DFT results

Q: What does r2SCAN meta-GGA give for Nb6O (C2/m)?
A: The real part of the dielectric constant at a wavelength of 633 nm is -1.6 and the ε2 at 633 nm is 27.